r2SCAN run on PrTiGe (P4/nmm), +0.8% biaxial strain in the (100) plane (remark: doubtful) finished: net spin moment = 1.32 μ_B/atom
BLYP run on BaScRhO6 (P312) finished: net spin moment = 0.22 μ_B/atom
rMS-RPBEl run on HfVS2Se2 (P-3m1) finished: net spin moment = 0.17 μ_B/atom
LDA+U run on KGeVCl6 (C2), spins up-down-up-down finished: net spin moment = 0.00 μ_B/atom
PBEsol run on Fe7SnAl4 (P-3m1), on the lattice of Fe7GaAl4 finished: net spin moment = 0.91 μ_B/atom
r2SCAN+rVV10 run on Sr2FeCuO4 (C2/m) finished: net spin moment = 0.00 μ_B/atom
r2SCAN run on GdC2 (C2/c) finished: net spin moment = 2.33 μ_B/atom
HISS run on Co2Pd2Fe (I4mm) finished: net spin moment = 1.50 μ_B/atom
PBEsol run on V4HgO10 (Amm2), on the lattice of V4ZnO10 finished: net spin moment = 0.13 μ_B/atom
BLYP run on V2Ti2O7 (Fd-3m), on the lattice of Al2Ti2O7 finished: net spin moment = 0.36 μ_B/atom
vdW-DF2 run on Rh2CoIn (I4/mmm) finished: net spin moment = 0.70 μ_B/atom
PBEsol run on Hf4ZrMn5 (P4/mmm) (remark: doubtful: the cell isn't fully relaxed) finished: net spin moment = 0.07 μ_B/atom